DFT results

## CsCl-type YRh
r²SCAN results
transport spin polarization (negative if minority spins dominate): 0.00 %
lowest Drude plasma frequency in any crystal direction: 4.60 eV
free-carrier plasma frequency along the direction where it is highest: 4.60 eV
resistivity × mean free path (ρλ): 14.8 10⁻¹⁶ Ω m²
resistivity times electron mean free path along the axis where the product is smallest: 14.8 10⁻¹⁶ Ω m²
(ρλ)_max (worst axis): 14.8 10⁻¹⁶ Ω m²

## Heusler Rh2MnSn in Fm-3m
r²SCAN results
transport spin polarization (negative if minority spins dominate): 86 %
lowest Drude plasma frequency in any crystal direction: 4.84 eV
free-carrier plasma frequency along the direction where it is highest: 4.84 eV
resistivity × mean free path (ρλ): 15.6 10⁻¹⁶ Ω m²
resistivity times electron mean free path along the axis where the product is smallest: 15.6 10⁻¹⁶ Ω m²
(ρλ)_max (worst axis): 15.6 10⁻¹⁶ Ω m²